Formula & System & Functional & Remark & ε_r along b between E = −1 and +1 MV/cm & Induced polarization ΔP_b at 1 MV/cm (E ∥ b, polarity with the weaker response) [μC cm⁻²] & Volumetric capacitive energy density at 1 MV cm⁻¹ along b, for the field sign giving the smaller induced polarization [J/cm³] & P(1 MV/cm) − P(0) along the softer sense of b [μC cm⁻²] & b-axis energy storage density (ESD) at 1 MV/cm in the softer sense [J/cm³] \\
\hline
perovskite-phase SrZrO₃ with 2 niobium substituted for zirconium and 1 strontium vacancy for every 8 formula units & most favorable arrangement found, cell and ions relaxed, space group P1, pseudo-cubic axes with a ≤ b ≤ c, monodomain fixed-strain response at 0 K & LDA & not checked against measurements; the cell is polar, so this may be a frozen ferroelectric's response & 47.1 & 4.07 & 2.05 & 4.09 & 2.05 \\